Simulation summary

[DFT-r2SCAN] PtNiS2(120) slab (space group P42/m, No. 84), without spin polarization (remark: perhaps lowered by a distortion): specific surface energy = 0.92 J m⁻²